{"compound": "Pmc21 MgZnO2 doped with 1.3×10^21 cm^-3 Nb on Mg sites (6.25% substitution)", "system": "ordered alloy, periodically repeated neutral dopants, lattice constants fixed at the undoped r2SCAN values, no SOC", "method": "r2SCAN", "remark": "not checked against measurements", "mean energy of the second-lowest majority-spin Nb d level in the conduction band (above the valence band edge) [eV]": 5.18, "bottom of the second-lowest majority-spin Nb d level in the conduction band (above the valence band edge) [eV]": 4.94, "top of the second-lowest majority-spin Nb d level in the conduction band (above the valence band edge) [eV]": 5.85, "filling of the second-lowest majority-spin Nb d level in the conduction band [%]": 0.0, "share on Nb of the second-lowest majority-spin Nb d level in the conduction band [%]": 57}